Simulation summary

r2SCAN+U gives rhombohedral Li₃CrF₆ (space group R3, #146) (remark: the magnetic order is undecided) a net magnetic moment μ of 0.30 Bohr magnetons per atom. RPBE predicts that tetragonal BaAg₂(CN)₄ (space group I4/mmm, #139) (compare: mixture) has a V_RPBE of 23.45 Å³/atom and an E_form (GGA-RPBE) of -0.008 eV per atom. GGA-PBE predicts that ScIr2Ga (space group I4/mmm) has a density ρ of 13.50 g cm⁻³, an energy above the convex hull of competing phases of 19 meV atom⁻¹, a cohesion energy of 6.11 eV per atom and a density of states at the Fermi level of 0.15 per eV per atom. r²SCAN gives tetragonal Bi₃ThO₄F₅ (space group P4, #75) a density ρ of 8.75 g cm⁻³, an energy above the convex hull of competing phases of 57 meV atom⁻¹ and a cohesion energy of 4.83 eV per atom. r2SCAN+rVV10 gives RbIn3S4 (space group I422) a computed band gap of 2.19 eV. vdW-DF3-opt2 predicts that monoclinic InAlTe₃ (space group C2/m, #12) has a net magnetic moment μ of 0.00 Bohr magnetons per atom. r²SCAN gives trigonal TlMn₂ScSe₄ (space group P3̄m1, #164) an E(trial's own order) − E(lowest order found, collinear or not) of 12.5 meV per magnetic atom, an energy gain of noncollinear order at fixed geometry of 11.1 meV per magnetic atom, an angle between moments on the nearest non-collinearly aligned neighbours of 120 °, an energy gain of noncollinear order over the lowest collinear state of 10.4 meV per magnetic atom, a stabilisation energy of non-coplanar magnetic order with respect to the lowest-energy planar or collinear order of 0.0 meV per magnetic atom and a stabilisation of the most favourable collinear or non-collinear magnetic structure with respect to FM of 110 meV per magnetic atom. r2SCANh predicts that CsLiS (space group P4/nmm) has a V/N of 26.0 Å³/atom. r²SCAN gives rhombohedral LaNi₈ (space group R3̄m, #166) a heat of formation of -0.04 eV per atom. PBE+U gives K2MgCrF6 (space group P4/mmm) a net magnetic moment μ of 0.00 Bohr magnetons per atom. r²SCAN gives cubic KMn₂F₆ (space group Fm3̄m, #225) a V/N of 14.3 Å³/atom. DD-r2SCANH gives triclinic MgF₂·5H₂O (space group P1̄, #2) a computed band gap of 11.13 eV.